With r²SCAN, we obtain for TlAgF6 (P-1, #2) a phonon energy at which the cumulative ionic screening reaches 90% of its total of 74 meV. Calculations on Na4CuF5 (R-3m, #166) with r2SCAN+rVV10 yield a phonon energy at which the cumulative ionic screening reaches 90% of its total of 52 meV.